CuAl2O4 [Fd-3m], +1% uniaxial strain along [111]; r²SCAN; total magnetic moment per atom 0.14 μ_B/atom
Mg2RuFeO6 [No. 146], R3 site ordering, fraction of unlike pairs = 100%; rVV10 (remark: doubtful: the result may owe much to the strain of another method's geometry); total magnetic moment per atom 0.26 μ_B/atom